{"formula": "the gas-phase reaction [InH2(SMe)]2 → 2 InH2(SMe)", "xc": "a collision-limit estimate on r2SCAN-D4//PBE0-D3(BJ)", "remark": "not checked against measurements", "upper-limit estimate of log10(k∞ / s⁻¹) at T = 200 °C": 1.5, "upper-limit estimate of log10(k∞ / s⁻¹) at T = 300 °C": 4.6, "upper-limit estimate of log10(k∞ / s⁻¹) at T = 400 °C": 6.8}
{"formula": "chemically disordered fcc Ag0.5Au0.5", "xc": "DFT-r2SCAN", "a-axis length [Å]": 4.113, "⟨r_Ag-Ag⟩, mean bond length [Å]": 2.907, "average silver-gold bond length [Å]": 2.906, "⟨r_Au-Au⟩, mean bond length [Å]": 2.915}
{"formula": "baddeleyite-type hafnium dioxide", "case": "B in an interstitial position (B_{i}), net spin 1 μB at charge -2 and 0 μB at charge -3, in a metastable form at charge -3", "xc": "DFT-HSE06", "remark": "one charge is never the lowest (negative U)", "mass-weighted displacement ΔQ between charge states -2 and -3 [amu^½ Å]": 2.96, "largest atom displacement on changing charge state, -2/-3 [Å]": 0.15}
{"formula": "CH3C(CH2)NC(CH3)NCCH2 adsorbed on δ-Ni2Si(100) (b < a < c setting) with Ni termination", "xc": "RPBE//rev-vdW-DF2", "remark": "the same calculation in rev-vdW-DF2 missed its lab check on binding energies", "adsorption free energy in the harmonic approximation at 200 °C and 10 Pa [eV]": 0.28, "adsorption free energy in the harmonic approximation at 300 °C and 10 Pa [eV]": 0.64, "adsorption free energy in the harmonic approximation at 400 °C and 10 Pa [eV]": 0.99}
{"formula": "dissociative electron ionisation of isolated B(SH)2 (products: B(SH), SH⁺, 2 e⁻)", "xc": "r2SCAN-D4//ωB97X-D3(BJ)", "remark": "not checked against measurements", "thermochemical threshold Eth(0 K) [eV]": 14.21}
{"formula": "gas-phase reaction Bi(OH)2 → Bi(OH) + OH", "xc": "a collision-limit estimate on CCSD(T)//PBE0-D3(BJ)", "remark": "not checked against measurements", "upper-limit estimate of log10(k∞ / s⁻¹) at T = 200 °C": -11.6, "upper-limit estimate of log10(k∞ / s⁻¹) at T = 300 °C": -6.7, "upper-limit estimate of log10(k∞ / s⁻¹) at T = 400 °C": -3.2}
{"formula": "amorphous Si3N4 with 4.3 NH2 and 4.3 NH per nm²", "case": "reaction [C5H7O2]* + Ru(cymene)(chd) → [C5H7O2]Ru(cymene)* + chd (Ru(cymene)(chd) = (1,3-cyclohexadiene)(p-cymene)ruthenium) at a full inhibitor layer of acetylacetone (enol) (bound by Hacac + NH2* → C5H7O2* + NH3; 3.4 per nm²), less one molecule per cell,, 1.16 nm² cell", "xc": "rev-vdW-DF2//r2SCAN+rVV10", "remark": "not checked against measurements; from a constrained structure, not a true saddle; its edge-sharing tetrahedra may be unusually reactive; one patch of a glass that a learned potential made; the products lie above the transition state; the slab has a lower form", "transition-state level, with the zero of energy at the separated reactants [eV]": 1.85}
{"formula": "CH2NC* + O* -> CHNC* + OH* on Ni (111)", "xc": "optB88-vdW//rev-vdW-DF2", "remark": "not checked against measurements", "ΔEr (each adsorbed species calculated separately) [eV]": 0.46}
{"formula": "biaxially strained (+3.0%) clean Si(001)-(2×1)", "case": "reaction Ge (second layer) + Si (top layer) → Ge (top layer) + Si (second layer) (direct exchange between the top two layers; the two bonded atoms swap places directly, with no adatom or vacancy to help), 2.51 nm² cell", "xc": "r2SCAN+rVV10", "remark": "not checked against measurements; a bare dimer is flat rather than buckled in some state; a higher saddle may lie on the way; a structure isn't fully relaxed; on this stretched face a flat dimer may be lower; other bonds change too", "forward reaction barrier, Ea,fwd [eV]": 1.74, "reverse barrier from an intermediate [eV]": 2.08}
{"formula": "amorphous TiO2 with 4.1 OH/nm²", "case": "reaction O-H* + Ru(tmm)(CO)3 → O-Ru(CO)3(tmm·H)* (Ru(tmm)(CO)3 = tricarbonyl(trimethylenemethane)ruthenium) at a full inhibitor layer of pyridine (bound by pyridine + H* → C5H6N*; 1.4 per nm²), 1.46 nm² cell", "xc": "rev-vdW-DF2//r2SCAN+rVV10", "remark": "not checked against measurements; one patch of a glass that a learned potential made; the reference layer relaxed to a lower form", "ΔEr for forming the adsorbed products from the non-interacting reactants [eV]": -0.31}
{"formula": "HF + holey h-BN system (one molecule on a free-standing single layer, six atoms of one ring removed, 6 rim atoms bearing one H apiece)", "xc": "transition-state theory on RPBE-D3(0) on r2SCAN+rVV10 geometries", "remark": "not checked against measurements; rough, by a factor of ten or more; no tunnelling", "base-10 logarithm of the membrane-crossing rate per opening in s⁻¹ from the gas phase at 1 bar and 25 °C": -2.2, "base-10 logarithm of the membrane-crossing rate per opening in s⁻¹ from the gas phase at 1 bar and 400 °C": 1.9}
{"formula": "orthorhombic (Pca2_1) Hf0.5Zr0.5O2(001) ferroelectric capacitor with Mo(110) electrodes at zero bias", "case": "8 cation planes thick, ordered alloy, bcc Mo strained to fit the film, abrupt single-domain model, polarization counted from cubic fluorite, with 1/2 O added and 1/2 H added for each outermost cation at its top interface, polarized toward the top interface", "xc": "PBEsol on r2SCAN+rVV10 geometries", "remark": "the same calculation in HSE06 missed its lab check", "electron barrier Φe at the interface with negative bound polarization charge [eV]": 1.36, "n-type SBH (polarization into the interface) [eV]": 1.27, "p-type SBH (polarization away from the interface) [eV]": 2.68, "hole barrier Φh at the interface with positive bound polarization charge [eV]": 2.77}
{"formula": "Al2O3 on As-terminated In0.5Ga0.5As(001)", "case": "O atom (bonded to 4 Al at 1.84 to 2.19 Å; 1.8 Å into the amorphous Al2O3 from the interface) in a stack", "xc": "r2SCAN ΔSCF on HSE06 geometries", "remark": "atoms' shifts narrowly missed their lab check; one small model of the interface; the alloy is an ordered stand-in", "core-level shift (CLS) of O 1s from its mean binding energy at interior sites of the amorphous Al2O3 [eV]": 0.29}
{"formula": "α-cristobalite SiO2(101) with 4.9 single silanols per nm²", "case": "reaction O-SiMe3* + MoO2Cl2 → O-MoO2Cl* + SiMe3Cl (inhibitor's displacement; following O-H* + SiMe3(NMe2) → O-SiMe3* + HNMe2; the grafted Si is bonded to one O of the surface), 1.63 nm² cell", "xc": "r2SCAN+rVV10", "ZPE contribution to the surface reaction barrier Ea, referenced to the adsorbed reactant [eV]": 0.02, "change in the transition-state energy on including ZPE, versus separated reactants [eV]": 0.04, "zero-point energy correction to the adsorption energy before reaction [eV]": 0.02, "zero-point correction to ΔE_rxn, from the separated reactants to the separated products [eV]": -0.01}
{"formula": "the reaction CH3N(CH3)CH2C(CH3)(O)O* → CH3N(CH3)CHC(CH3)(O)O* + H* on Cu(111)", "xc": "r2SCAN+rVV10//rev-vdW-DF2", "remark": "not checked against measurements", "ΔEr (each adsorbed species calculated separately) [eV]": 0.76}
{"formula": "intermetallic LaAuBi2", "sg": "P4/nmm, No. 129", "case": "r2SCAN structure", "xc": "r2SCAN + spin-orbit coupling", "remark": "without dispersion, so weakly bound layers or chains may lie too far apart", "average Fermi velocity [×10⁵ m/s]": 6.51}
{"formula": "tetragonal P42/nmc phase of HfO2 with La (3.12% of cation sites) and Al (3.12% of cation sites), charge-balanced by vacancies on 1.56% of the O sublattice", "case": "stress-free, one quasi-random Hf30LaAlO63 cell", "xc": "r2SCAN+rVV10", "remark": "the tetragonal cell is distorted, and is tetragonal only on average", "average Born effective charge of La [e]": 4.14, "average Born effective charge of Hf [e]": 5.22, "average Born effective charge of Al [e]": 3.20, "average Born effective charge of O [e]": -2.60}
{"formula": "intermetallic Hf6CoBi2", "sg": "P-62m, No. 189", "case": "r2SCAN structure", "xc": "DFT-HSE06", "ρλ along the a axis at constant λ [×10⁻¹⁶ Ω m²]": 76.6, "resistivity–mean free path product for transport along c, constant-λ approximation [×10⁻¹⁶ Ω m²]": 7.40, "resistivity-mean free path product ρλ in the constant-λ approximation (from the orientationally averaged conductivity) [×10⁻¹⁶ Ω m²]": 18.6}
{"formula": "the reaction 2 NH* → NH2* + N* on Hf/N-terminated HfN(100)", "xc": "optB88-vdW//rev-vdW-DF2", "remark": "the same calculation in rev-vdW-DF2 missed its lab check; the program warned about an electronic state; a lower minimum lies just before the saddle", "activation barrier with respect to the separately adsorbed reactants [eV]": 0.82}
{"formula": "elemental ruthenium (Ru)", "sg": "P63/mmc, No. 194", "case": "vacancy-mediated Ru self-diffusion jump, 2.64 Å jump with fractional vector 0.33, 0.67, 0.5", "xc": "RPBE + a wind-force scattering model", "remark": "the same calculation in r2SCAN missed its lab check; its sign is often wrong in transition metals", "wind effective valence times resistivity, K, with the current parallel to the atomic jump (negative sign for a wind force along the electron flow) [uOhm cm]": 158}
{"formula": "disordered bcc W0.917Re0.083 alloy slipped on (110) by half the Burgers vector 1/2[1-11]", "case": "without segregation", "xc": "DFT-r2SCAN", "remark": "rough", "fault-normal expansion [Å]": 0.19}
{"formula": "gas-phase negative ion formation via e⁻ + GeH(NH2)2 → Ge(NH2)2 + H⁻", "xc": "CCSD(T)//ωB97X-D3(BJ)", "remark": "not checked against measurements", "thermochemical threshold Eth(0 K) [eV]": 0.44}
{"formula": "gaseous CBr2I2", "case": "name: dibromodiiodomethane", "xc": "r2SCAN-D4//ωB97X-D3(BJ)", "remark": "this method's mean absolute error is over its lab check's limit", "vertical ionization energy [eV]": 8.83}
{"formula": "indium zinc oxide (amorphous, 1 In per 5 Zn)", "case": "metal atom (of those within 4 Å) whose 1s level changes most at interstitial H (charge +1)", "xc": "HSE06 ΔSCF on r2SCAN geometries", "remark": "not checked against measurements; a learned potential made the glass; most sites include a lasting rearrangement of the glass", "site-to-site variation (1σ) in the Zn 2p core-level shift across the 7 sites where the atom in question is Zn [eV]": 0.24}